First-principles data

| Crystal | Symmetry | Case | Method | Remark | m_e* [m_0] |
|---|---|---|---|---|---|
| SnZrO3 | Amm2 | -0.5% biaxial strain in the (010) plane | LMBJ | - | 0.42 |
| MgMnMo2O8 | P2, no. 3 | - | PBEsol | doubtful | 1.94 |
| BaSrRhH5 | Imm2, no. 44 | - | MS2 | - | 0.71 |
| SrTiIrAl | F-43m, no. 216 | - | HSE06 | doubtful | 1.00 |
| C6H7NO3 | P21/m, no. 11 | external pressure of 1.5 GPa | r2SCAN+rVV10 | - | 2.57 |
| C6H2Br2N2O | P212121 | at 1 GPa | LDA | - | 3.59 |
| foordite (tin niobate) | - | under uniaxial strain of -2.4% in the [100] direction | PBEsol | - | 1.70 |
| TlPbSbBr6 | P312, no. 149 | - | PBEsol | doubtful | 0.52 |
| hexagonal mercuric oxide | - | +0.75% (10-10) biaxial strain | HSE06+D3 | - | 1.18 |
| Li8TiSnO8 | Amm2 | - | r2SCAN | - | 0.77 |
| CsLiTeBr4Cl2 | C2, no. 5 | external pressure of 8 GPa | HSE06 | doubtful | 1.13 |
| In5Br4I | C2/m, no. 12 | - | r2SCAN | doubtful | 0.28 |